Calculated properties

With RPBE, we obtain for FeCoSeTe [Pmm2, No. 25] (under biaxial strain of -2.25% in the (001) plane) a near-Fermi-level density of states (DOS, window half-width ≈ 0.2 eV) of 0.641 states/eV per atom and a mean Fermi speed of 2.896 10⁵ m/s. With r2SCAN meta-GGA, we obtain for Cd6Se5Te [Cm] (+1.5% biaxial strain in the (010) plane) a calculated minimum direct band gap of 0.665 eV.